Crystal & Space group & Case & Theory & Remark & Voronoi spin population of the atom [electrons] \\
\hline
4H-SiC & - & native C interstitial next to S incorporated on the C sublattice, 4H polytype, charge +1, spin 1/2, on the hexagonal site of C, about C1 symmetry, nucleus: C with 4 Si at 1.86 to 1.89 Å, 2.69 Å from the atom with the most spin & r²SCAN on HSE06 geometries & - & 0.029 \\
o-HfO2 & Pca21 & Y incorporated on the Hf sublattice next to Si incorporated on the Hf sublattice, charge 0, spin 1/2, about C1 symmetry, nucleus: Hf with 7 O at 2.08 to 2.34 Å, 3.38 Å from the atom with the most spin & r²SCAN on HSE06 geometries & a lower, rearranged state exists; the electron may be partly the host's own & -0.003 \\
ordered Hf0.5Zr0.5O2 & Pc & N incorporated on the O sublattice next to C incorporated on the O sublattice, polar orthorhombic phase, Hf and Zr in alternate (001) planes, charge 0, spin 1/2, on the O site with 2 Hf and 2 Zr at a mean 2.19 Å and the O site with 2 Hf and 2 Zr at a mean 2.19 Å, about C1 symmetry, nucleus: Hf with 6 O at 2.02 to 2.26 Å and 1 N at 2.56 Å, 3.6 Å from the atom with the most spin & r²SCAN on HSE06 geometries & - & 0.023 \\
diamond cubic Si & Fd-3m & substitutional Te atom next to a substitutional Pt atom, charge +1, spin 1/2, about Cs symmetry, nucleus: Te with 3 Si at 2.57 Å and 1 Pt at 2.59 Å, part of the defect, 2.59 Å from the atom with the most spin & r²SCAN on HSE06 geometries & - & 0.009 \\